{"compound": "LiCaTeI", "space_group": "P-3m1", "method": "r2SCAN+rVV10, without spin-orbit coupling, averaged at 300 K, over all directions", "mean hole mass [mₑ]": 1.19}
{"compound": "InGeAsO6", "space_group": "P42nm", "method": "r2SCAN+rVV10, averaged at 300 K", "mean hole mass [mₑ]": 1.75}
{"compound": "MgGeTeO6", "space_group": "P42nm", "method": "r2SCAN+rVV10, averaged at 300 K", "mean hole mass [mₑ]": 1.60}
{"compound": "GeSi2O6", "space_group": "Pnma", "method": "r2SCAN+rVV10, averaged at 300 K", "mean hole mass [mₑ]": 1.91}
{"compound": "Na2SrTeI2", "space_group": "Ibam", "method": "r2SCAN+rVV10, without spin-orbit coupling, averaged at 300 K, over all directions", "mean hole mass [mₑ]": 1.09}
{"compound": "CaMgS2", "space_group": "Fd-3m", "method": "r2SCAN+rVV10, without spin-orbit coupling, averaged at 300 K, over all directions", "mean hole mass [mₑ]": 1.10}
{"compound": "Zn2Sb(BO3)3", "space_group": "C2/c", "method": "r2SCAN+rVV10, averaged at 300 K", "mean hole mass [mₑ]": 3.96}
{"compound": "MgHf7O6N6", "space_group": "Pa-3", "method": "r2SCAN, without spin-orbit coupling, averaged at 300 K, over all directions", "mean hole mass [mₑ]": 1.98}
{"compound": "Hg3GaF6", "space_group": "R-3m", "method": "r2SCAN+rVV10, averaged at 300 K", "mean hole mass [mₑ]": 1.80}
{"compound": "LiGe2(AsO4)3", "space_group": "R-3c", "method": "r2SCAN+rVV10, averaged at 300 K", "mean hole mass [mₑ]": 2.06}
{"compound": "ZnGe4(AsO4)6", "space_group": "R-3", "method": "r2SCAN+rVV10, averaged at 300 K", "mean hole mass [mₑ]": 15.24}
{"compound": "LiSbO3", "space_group": "R-3", "method": "r2SCAN+rVV10, averaged at 300 K", "mean hole mass [mₑ]": 5.39}